First-principles data

Within optB88-vdW//rev-vdW-DF2, SiCl adsorbed on Si/Ti-terminated Ti₅Si₃(0001) (in-plane cell area 1.44 nm²) (remark: not checked against measurements; at best metastable in rev-vdW-DF2) is found to have an average formation energy per adsorbate at a coverage of 6.9 nm⁻², relative to gas-phase SiH₄, HCl and H₂ of -1.45 eV and an average formation energy per adsorbate at a coverage of 9.0 nm⁻², relative to gas-phase SiH₄, HCl and H₂ of -1.30 eV.
A Ga atom (bonded to 5 O at 1.87 to 2.15 Å) in amorphous mixed oxide of indium, gallium and zinc in the atomic proportions 2:3:1 (quenched structure 7, no defects) was studied in LAK on r2SCAN geometries (remark: such values missed their lab check; a learned potential made the glass), where its ⁷¹Ga quadrupolar coupling constant C_Q equals 30.0 MHz.
Within transition-state theory on RPBE, the Ti monomer at an A step (square microfacet) on Co(0001) (remark: the same calculation in r2SCAN+rVV10 missed its lab check on barriers) is found to have an intralayer hop rate per path on the terrace, 25 °C of 5.4e+09 s⁻¹, an intralayer hop rate per path on the terrace, 100 °C of 1.9e+10 s⁻¹ and an intralayer hop rate per path on the terrace, 250 °C of 7.6e+10 s⁻¹.
a free-standing rock-salt (Fm-3m) GaN(110) slab with 16 cation layers (no adsorbates) was studied in r2SCAN on r2SCAN+rVV10 geometries (remark: not checked against measurements; the film's outer layers changed phase), where its slab energy in excess of the bulk crystal divided by the total area of both surfaces equals 0.727 J m-2, its relative energy (bulk P63mc wurtzite taken as zero) equals 1000.8 meV per cation and its absolute vacuum-level difference between the two surfaces equals 0.00 eV.
An S atom (in C2H5S; bonded to C, and to 4 Ti of the surface) of reacted EtSH (split into C2H5S (on Ti) and H (on Ti)) on bare Ti(0001) (coverage 0.84 per nm²) was studied in RPBE ΔSCF on r2SCAN+rVV10 geometries (remark: not checked against measurements; other products may be lower), where its core-level S 2p3/2 binding-energy shift (relative to S bonded to H and C in gaseous EtSH, after adding the adsorbate-free surface's work function) equals -2.12 eV.
Iron substituting for yttrium in C-type Y₂O₃ (substitutional site 8a, coordination number 6 with O ligands, mean bond length at the site 2.28 Å) was studied in HSE06 hybrid DFT (remark: less sure for a partly filled d or f shell; a charge may not be stable; the carriers may be the host's own; the host's gap may be too narrow; this method missed its lab check), where its (-1/-2) double acceptor level above the valence band equals 5.53 eV and its (-1/-2) double acceptor level below the conduction band equals 0.12 eV.
Within r2SCAN meta-GGA, Zn migration by the interstitial mechanism in HfC in Fm-3m is found to have a Bader atomic charge of zinc in the transition-state configuration of 0.31 e, a m_Zn at the TS of 0 Bohr magnetons, a relaxation volume at the saddle point of 20.0 Å3, a d_min(Zn-C) at the TS of 1.85 Å and a d_min(Zn-Hf) at the TS of 2.20 Å.
the reaction Ru(acac)2(CO)2* + H* → Ru(acac)(CO)2* + Hacac* on Al-terminated RuAl(100) (Hacac: acetylacetone (enol), acac: acetylacetonate) was studied in optB88-vdW//rev-vdW-DF2 (remark: this method puts whole depositions too far uphill), where its reaction energy E_rxn, non-interacting separate adsorbates equals -1.32 eV.